{"formula": "InNiMg", "sg": "Fddd", "xc": "DFT-PBEsol", "modulus of rigidity (G) [GPa]": 39, "E [GPa]": 101}
{"formula": "Zr₈N₇", "sg": "P4/mmm", "case": "treated as non-magnetic", "xc": "DFT-r2SCAN", "atomic volume [Å3/atom]": 12.9}
{"formula": "ThNi2Si2", "sg": "I4/mmm", "xc": "RPA on RPBE's orbitals, for r2SCAN's lowest face", "surface energy in the random phase approximation [J/m²]": 1.77}
{"formula": "Sr₂Si₃", "sg": "Cmcm", "xc": "DFT-r2SCAN", "atomic volume [Å3/atom]": 24.6}